Calculated properties

| Compound | Symmetry | Case | lab value | Method | Remark | Result |
|---|---|---|---|---|---|---|
| NbScPTe2 | R3m, No. 160 | - | - | LDA | - | density of states within about 0.2 eV of the Fermi level 0.693 states/eV per atom |
| PtSb2 (platinum diantimonide) | P-3m1, No. 164 | (11-20) slab, 9.8 Å thin film | - | PBE | - | density of states within about 0.2 eV of the Fermi level 0.599 states/eV per atom |
| Al2NiRu | - | thin (110)-oriented layer, about 10 Å thick, with germanium in place of the outermost aluminum | - | r2SCAN | - | density of states within about 0.2 eV of the Fermi level 0.316 states/eV per atom |
| AuGa | - | (001) film, about 13 Å thick, with Sn for the outermost Ga | - | RPBE | - | density of states within about 0.2 eV of the Fermi level 0.485 states/eV per atom |
| (11-20) Al3CuTi surface | P3m1, No. 156 | 8.3 Å thin film | - | PBEsol | - | density of states within about 0.2 eV of the Fermi level 0.717 states/eV per atom |
| AuAl | - | (100) film, about 13 Å thick, with Sn for the outermost Al | - | r2SCAN | doubtful | density of states within about 0.2 eV of the Fermi level 0.341 states/eV per atom |
| 3R-tantalum disulphide | R3m, No. 160 | nanosheet, 2 monolayers | - | PBE+rVV10L | - | density of states within about 0.2 eV of the Fermi level 0.745 states/eV per atom |
| α-elemental terbium | - | - | ordered moment 9.5 μB (hcp, for Tb, neutron diffraction) | PBE | not the ground state | density of states within about 0.2 eV of the Fermi level 5.974 states/eV per atom; spin polarisation near the Fermi level -68.48 %; largest spin moment on one atom 5.725 μB |
| SnSiO4 | - | (010) film, about 10 Å thick ({110} on the underlying tetragonal axes), with Se for the outermost O | - | r2SCAN+D3(BJ)-ATM | - | density of states within about 0.2 eV of the Fermi level 0.145 states/eV per atom |
| CoLiAs | P4/nmm, No. 129 | - | - | PBE | - | density of states within about 0.2 eV of the Fermi level 0.776 states/eV per atom |
| W (wolfram) | - | (1 1 0) slab, 13.4 Å thin film | - | r2SCAN | - | density of states within about 0.2 eV of the Fermi level 0.546 states/eV per atom |
| (11-20) Ga2La surface | P6/mmm, No. 191 | 10.7 Å thin film | - | LDA | - | density of states within about 0.2 eV of the Fermi level 0.896 states/eV per atom |
| Ni3S2 | R32 | - | - | r2SCAN | - | density of states within about 0.2 eV of the Fermi level 0.397 states/eV per atom |
| MoPt2-type Ni2V | - | - | - | WC | - | density of states within about 0.2 eV of the Fermi level 0.848 states/eV per atom; mean Fermi velocity 3.501 10⁵ m/s |
| (0001) Ni2Co surface | P-3m1, No. 164 | 18.0 Å thin film | - | PBEsol | - | density of states within about 0.2 eV of the Fermi level 1.235 states/eV per atom; spin polarisation near the Fermi level -73.96 %; largest spin moment on one atom 1.756 μB |
| CoPt2Ni | Pmmm | (110) surface, 8.7 Å film | - | PBEsol | - | density of states within about 0.2 eV of the Fermi level 1.272 states/eV per atom; spin polarisation near the Fermi level -61.29 %; largest spin moment on one atom 2.004 μB |